r²SCAN gives a Be(C) center in C1 Mo2 [Pbcn] a partial charge on beryllium from Bader analysis of 0.95 e, a local magnetic moment on Be of 0 μB, a trace of the relaxation volume tensor of 3.7 Å^3 and a shortest beryllium-molybdenum distance of 2.18 Å.

r²SCAN predicts that beryllium diffusion via vacancies in Si1 Ti1 [Pnma] (on Si's site, paired with a vacancy of Si, axes b < c < a) has a net atomic charge of Be from Bader analysis, lowest-energy state of 0.31 e, a magnetic moment of Be in the lowest-energy state of 0 μB, a defect-induced volume change upon relaxation, lowest-energy state of -6.3 Å^3, a minimum Be-Si distance in the ground state of 2.24 Å and a minimum Be-Ti distance in the ground state of 2.56 Å.

r²SCAN predicts that Be on Ru's site in Ru [P63/mmc] has a partial charge on beryllium from Bader analysis of 1.43 e, a local magnetic moment on Be of 0 μB, a trace of the relaxation volume tensor of -3.0 Å^3 and a shortest beryllium-ruthenium distance of 2.62 Å.